Simulation summary

Q: What does r²SCAN give for the (110) surface of Fe3Co2Pt in P4/mmm (7.8 Å film)?
A: The density of states within about 0.2 eV of the Fermi level is 0.609 states/eV per atom, the spin polarisation near the Fermi level is -59.38 % and the largest spin moment on one atom is 3.215 μB.

Q: What does PBEsol give for the Ni$_{2}$AsBi (11-20) surface in P-6m2 (3.8 Å film)?
A: The density of states within about 0.2 eV of the Fermi level is 0.606 states/eV per atom.

Q: What does WC give for the W$_{2}$Ag (001) surface in Fmmm (6.9 Å film)?
A: The density of states within about 0.2 eV of the Fermi level is 0.994 states/eV per atom.

Task: estimate the LDA result for IrCuAl$_{2}$ in P4/mmm.
Answer: density of states within about 0.2 eV of the Fermi level 0.266 states/eV per atom and mean Fermi velocity 7.269 10⁵ m/s